Computed values

When the (0001) facet of Sr-Hg compound SrHg$_3$ (P6$_3$/mmc, hexagonal) (SrHg$_3$ termination above SrHg$_3$) is calculated with r2SCAN, the surface energy is 0.5 J/m².

We ran r2SCAN on chalcopyrite AgAlS$_2$ and found that its formation energy is -0.9 eV per atom.